First-principles data

When near-interfacial oxygen vacancy in the Al2O3/In0.5Ga0.5As(110) system (0.8 Å into the amorphous Al2O3 from interface 2, the lower (110) face of In0.5Ga0.5As against Al2O3, at a site bonded to 2 Al + 1 Ga) is calculated with DFT-r2SCAN (remark: one site in one model; one charge is only metastable; the glass itself may hold the carrier; includes a wider rearrangement of the stack; not converged with the cell's size; the same calculation in HSE06 missed its lab check), the -1/-2 CTL relative to the In0.5Ga0.5As VBM is 0.93 eV.